According to PBEsol, Ni5As in C2/m has a N(E) within ~0.4 eV of E_F of 1.289 states/eV per atom, a Hill-averaged shear modulus G_H of 62.19 GPa, a Hill Young's modulus E_H of 169.4 GPa, a ν (Hill average) of 0.362, a longitudinal sound speed in the polycrystalline material of 5.550 km s⁻¹ and an aggregate shear-wave velocity V_S of 2.580 km s⁻¹.

At the LDA level, Ru₂CuAl₃ in No. 129 shows a N(E) within ~0.4 eV of E_F of 0.344 states/eV per atom.

According to HISS, Sc₄SbS₃ in No. 194 has a N(E) within ~0.4 eV of E_F of 0.368 states/eV per atom.

At the HSE06+D3(BJ) level, a substitutional phosphorus impurity at the selenium site (site 1 of 5) in Ta₂W₃S₅Se₅ in No. 8 (site fraction 1/15) shows a N(E) within ~0.4 eV of E_F of 0.174 states/eV per atom.

According to PBEsol, Hf₂WIrO₈ in No. 35 has a N(E) within ~0.4 eV of E_F of 0.179 states/eV per atom, a Hill-averaged shear modulus G_H of 93.78 GPa, a Hill Young's modulus E_H of 249.6 GPa, a ν (Hill average) of 0.331, a longitudinal sound speed in the polycrystalline material of 6.039 km s⁻¹ and an aggregate shear-wave velocity V_S of 3.038 km s⁻¹.

At the PBEsol level, the neutral germanium vacancy in La₄Ge₃ in No. 220 (calculated in a cell of 28 atoms) (remark: doubtful) shows a N(E) within ~0.4 eV of E_F of 0.763 states/eV per atom.

According to HSE06, the neutral copper vacancy in ScCu₂O₄ in No. 88 (calculated in a cell of 28 atoms) has a N(E) within ~0.4 eV of E_F of 0.007 states/eV per atom, a net spin magnetisation per cell of 1 μB and a highest spin magnetic moment among all atomic sites of 0.670 μB.

According to r2SCAN+SOC, neutral nitrogen in an interstitial position in LaScGa₆ in No. 123 (calculated in a cell of 32 atoms) has a N(E) within ~0.4 eV of E_F of 0.415 states/eV per atom.

According to rMS-RPBEl, face-centered cubic palladium has a N(E) within ~0.4 eV of E_F of 1.708 states/eV per atom.

At the LDA level, Au substituting for Pd (site 2 of 2) in CaPd6In6 in Immm (16.7% Au) shows a N(E) within ~0.4 eV of E_F of 0.494 states/eV per atom.

At the HSE06 level, a substitutional cadmium impurity at the gallium site in Cr₃GaN in No. 166 (site fraction 1/7) shows a N(E) within ~0.4 eV of E_F of 0.591 states/eV per atom.

At the r2SCAN level, Sc₂InSe in No. 166 shows a N(E) within ~0.4 eV of E_F of 0.476 states/eV per atom.